First-principles data

Compound	Space group	Case	Theory	Remark	Result
hexagonal tantalum phosphide (TaP)	P-6m2	on the lattice of MoP	optB88-vdW	-	DOS near EF (about ±0.2 eV) 0.156 states/eV per atom; average Fermi velocity 4.433 10⁵ m/s
cubic TlSrWNbO6	F-43m	on the lattice of KSrWNbO6	GGA-PBEsol	-	DOS near EF (about ±0.2 eV) 0.241 states/eV per atom
cubic CsBi2 intermetallic	Fd-3m	-	r²SCAN+D3(BJ)	doubtful	DOS near EF (about ±0.2 eV) 0.688 states/eV per atom
trigonal AlSn intermetallic	P3m1	-	GGA-PBEsol	-	DOS near EF (about ±0.2 eV) 0.481 states/eV per atom
monoclinic PtAg intermetallic	Pm	on the lattice of AuAg	GGA-PBEsol	-	DOS near EF (about ±0.2 eV) 0.656 states/eV per atom
body-centered cubic Au	-	-	GGA-PBEsol	-	DOS near EF (about ±0.2 eV) 0.295 states/eV per atom; average Fermi velocity 13.63 10⁵ m/s
orthorhombic ordered W0.5Mo0.5N	Pmc2_1	-2.4% biaxial strain in the (010) plane	rSCAN	-	DOS near EF (about ±0.2 eV) 0.346 states/eV per atom; E(ε) − E(0) 27.40 meV/atom; average in-plane normal stress (+ tensile, − compressive) -18.43 GPa
LiMgNdHg	F-43m	-	GGA-PBE	not the ground state	DOS near EF (about ±0.2 eV) 2.199 states/eV per atom; average Fermi velocity 1.205 10⁵ m/s; spin polarisation of the electronic states near the Fermi level 50.82 %; max. atomic spin moment ms 3.429 Bohr magnetons
cubic lead iron tin oxide (PbFe2SnO6)	Fm-3m	-	PBE+U	-	DOS near EF (about ±0.2 eV) 0.280 states/eV per atom; spin polarisation of the electronic states near the Fermi level 61.49 %; max. atomic spin moment ms 3.816 Bohr magnetons
V6CN2	P312	-	r²SCAN	-	DOS near EF (about ±0.2 eV) 0.469 states/eV per atom
cubic platinum zinc silicide (PtZnSi)	F-43m	-	r²SCAN	-	DOS near EF (about ±0.2 eV) 0.371 states/eV per atom; average Fermi velocity 10.61 10⁵ m/s
orthorhombic zirconium titanium tantalum silicide (ZrTiTa2Si2)	Amm2	at 12 GPa	GGA-PBE	-	DOS near EF (about ±0.2 eV) 0.801 states/eV per atom
tetragonal Mn3Pt3Ni2 intermetallic	P4mm	on the lattice of Mn3Co3Ni2	LDA	-	DOS near EF (about ±0.2 eV) 0.909 states/eV per atom
Nb2S3Se	P3m1	-1% biaxial strain in the (0001) plane	r²SCAN	-	DOS near EF (about ±0.2 eV) 0.836 states/eV per atom
rhombohedral iridium cobalt silicide (IrCoSi4)	R-3m	at 1.5 GPa	WC	-	DOS near EF (about ±0.2 eV) 0.336 states/eV per atom
tetragonal Cu3Au5 intermetallic	I4/mmm	-2.4% uniaxial strain along [110]	GGA-PBEsol	-	DOS near EF (about ±0.2 eV) 0.276 states/eV per atom; E(ε) − E(0) 1.773 meV/atom; σ (uniaxial, tension positive) -1.463 GPa
trigonal MoReS2Te2	P3m1	-	vdW-DF2	-	DOS near EF (about ±0.2 eV) 0.451 states/eV per atom
orthorhombic titanium niobium silicide (TiNbSi4)	F222	-3.6% biaxial strain in the (010) plane	GGA-PBEsol	-	DOS near EF (about ±0.2 eV) 0.265 states/eV per atom
cubic barium strontium niobium oxide (BaSrNb2O6)	Fm-3m	-	GGA-PBEsol	-	DOS near EF (about ±0.2 eV) 0.244 states/eV per atom
hexagonal VSSe	P-6m2	+2% biaxial strain in the (0001) plane	PBE+D3(BJ)	-	DOS near EF (about ±0.2 eV) 0.441 states/eV per atom; spin polarisation of the electronic states near the Fermi level -40.62 %; max. atomic spin moment ms 0.835 Bohr magnetons; E(ε) − E(0) 7.835 meV/atom; average in-plane normal stress (+ tensile, − compressive) 3.716 GPa
tetragonal gold titanium sulfide (Au4TiS4)	I-42m	-	optB88-vdW	doubtful	DOS near EF (about ±0.2 eV) 0.050 states/eV per atom
hexagonal Sc2Ta2Al3 intermetallic	P6/mmm	+1% biaxial strain in the (0001) plane	GGA-PBE	-	DOS near EF (about ±0.2 eV) 0.581 states/eV per atom
tetragonal ordered Zn0.5Cd0.5O	P4/mmm	+3.6% biaxial strain in the (100) plane	GGA-PBEsol	-	DOS near EF (about ±0.2 eV) 0.087 states/eV per atom; E(ε) − E(0) 20.79 meV/atom; average in-plane normal stress (+ tensile, − compressive) 7.930 GPa
YHg	Pm-3m	-	GGA-PBEsol	-	DOS near EF (about ±0.2 eV) 1.173 states/eV per atom; average Fermi velocity 3.191 10⁵ m/s